DFT results

When a neutral hydrogen vacancy (VH) (site 1 of 2) in a sheet of CaH₄CdO₄ (20 atoms/cell) is calculated with RPBE, the net spin moment of the cell is 1 μB and the largest spin moment on one atom is 0.846 μB.
When a neutral Ga vacancy in GaAlN2 (space group P3m1) (36-atom cell) is calculated with LDA (remark: doubtful: the moment doesn't fit the electron count, so bands are partly filled on this k-mesh), the net spin moment of the cell is 1.223 μB and the largest spin moment on one atom is 0.360 μB.
We ran PBE+U on a neutral interstitial hydrogen atom (Hᵢ) in copper oxide (Cu₂O) (space group Pn3̄m) (24 atoms/cell) and found that its net spin moment of the cell is 1 μB and its largest spin moment on one atom is 0.258 μB.
When a neutral Cu vacancy in CuCrO2 (space group C2/m) (32-atom cell) is calculated with LAK (remark: doubtful), the net spin moment of the cell is 0.301 μB and the largest spin moment on one atom is 2.820 μB.
We ran r2SCAN on a manganese dopant on a lithium site (MnLi) (site 1 of 2) in lithium scandium indium oxide (Li₂ScInO₄) (space group I4̄m2) (1-in-8 replacement) (remark: doubtful: the moment doesn't fit the electron count, so bands are partly filled on this k-mesh) and found that its net spin moment of the cell is 5.03 μB and its largest spin moment on one atom is 4.170 μB.
We ran PBEsol on an ytterbium dopant on a titanium site (YbTi) in TiSi₂O₆ (space group C222) (1-in-4 replacement) and found that its net spin moment of the cell is 2 μB and its largest spin moment on one atom is 0.958 μB.
We ran PBE on a lanthanum dopant on a hafnium site (LaHf) (site 3 of 3) in HfSiC₂ (space group P3m1) (1-in-12 replacement) and found that its net spin moment of the cell is 1 μB and its largest spin moment on one atom is 0.204 μB.
When an antimony dopant on a germanium site (SbGe) in ordered Ge₁.₅Si₁.₅N₄ (space group P6̄) (1-in-6 replacement) is calculated with LDA (remark: doubtful), the net spin moment of the cell is 0.475 μB and the largest spin moment on one atom is 0.094 μB.
We ran RPBE on a neutral arsenic vacancy (VAs) in CuAu-I In₀.₅Al₀.₅As (32 atoms/cell) (remark: doubtful: the moment doesn't fit the electron count, so bands are partly filled on this k-mesh) and found that its net spin moment of the cell is 0.588 μB and its largest spin moment on one atom is 0.145 μB.
We ran TPSS on a neutral N vacancy (site 3 of 6) in ZnAl6SnN8 (space group Pm) (32-atom cell) (remark: doubtful: the moment doesn't fit the electron count, so bands are partly filled on this k-mesh) and found that its net spin moment of the cell is 0.704 μB and its largest spin moment on one atom is 0.068 μB.
We ran PBEsol on a bromine dopant on a selenium site (BrSe) (site 2 of 2) in sodium platinum selenide (NaPt₂Se₃) (space group P6₃mc) (1-in-12 replacement) (remark: doubtful) and found that its net spin moment of the cell is 0.109 μB and its largest spin moment on one atom is 0.038 μB.
We ran PBEsol on a neutral barium vacancy (VBa) (site 2 of 2) in barium iodide (BaI₂) (space group P31m) (27 atoms/cell) (remark: doubtful: the moment doesn't fit the electron count, so bands are partly filled on this k-mesh) and found that its net spin moment of the cell is 0.934 μB and its largest spin moment on one atom is 0.073 μB.
We ran PBEsol on a neutral scandium vacancy (VSc) in cadmium scandium oxide (CdSc₂O₄) (space group Fd3̄m) (28 atoms/cell) (remark: doubtful) and found that its net spin moment of the cell is 3 μB.
When a neutral nitrogen self-interstitial (Nᵢ) in gallium indium nitride (Ga₂InN₃) (space group P3m1) (24 atoms/cell) is calculated with LDA, the net spin moment of the cell is 1.042 μB and the largest spin moment on one atom is 0.487 μB.
We ran LDA on a silicon dopant on a gallium site (SiGa) in ordered In₀.₇₅Ga₀.₂₅Te₀.₂₅Se₀.₇₅ (space group P3m1) (1-in-4 replacement) (remark: doubtful) and found that its net spin moment of the cell is 0.201 μB and its largest spin moment on one atom is 0.014 μB.
We ran PBE on a neutral vacancy (VC) in C (space group I4₁/amd) (biaxially strained by -1% in the (001) plane, cell of 32 atoms) and found that its net spin moment of the cell is 2 μB and its largest spin moment on one atom is 0.458 μB.
We ran LAK on a silicon dopant on a nitrogen site (SiN) (next to 1 B) in Ca₃BN₃ (space group P4/mmm) (1-in-12 replacement) (remark: doubtful) and found that its net spin moment of the cell is 0.194 μB and its largest spin moment on one atom is 0.031 μB.
We ran LDA on a nitrogen dopant on an oxygen site (NO) (site 6 of 6) in ordered W₀.₅Mo₀.₅O₃ (space group P2₁/m) (8.33% N substitution) and found that its net spin moment of the cell is 1 μB and its largest spin moment on one atom is 0.292 μB.
We ran vdW-DF-C09 on an antimony dopant on a silicon site (SbSi) in beta-Si₃N₄ (space group P6₃/m) (1-in-12 replacement) (remark: doubtful) and found that its net spin moment of the cell is 0.500 μB and its largest spin moment on one atom is 0.135 μB.
When a selenium dopant on a bromine site (SeBr) in GaSBr (space group Pmmn) (1-in-8 replacement) is calculated with PBE+D3(BJ), the net spin moment of the cell is 1 μB and the largest spin moment on one atom is 0.318 μB.
We ran vdW-DF-C09 on a neutral Si-on-Ru antisite in FeSi-type RuSi (space group P213) (32-atom cell) (remark: doubtful) and found that its net spin moment of the cell is 0.100 μB and its largest spin moment on one atom is 0.010 μB.
When a neutral Si vacancy in MgSiN2 (space group P3m1) (36-atom cell) is calculated with PBEsol, the net spin moment of the cell is 4 μB.
We ran PBE+D3 on a bismuth dopant on a tellurium site (BiTe) in wurtzite MgTe (-0.5% biaxial strain in the (0001) plane, 1/18 doping) and found that its net spin moment of the cell is 1 μB and its largest spin moment on one atom is 0.512 μB.
When a neutral zinc vacancy (VZn) (site 2 of 6) in Zn₃S₂Se (space group P3m1) (36 atoms/cell) is calculated with PBEsol (remark: doubtful), the net spin moment of the cell is 0.170 μB and the largest spin moment on one atom is 0.023 μB.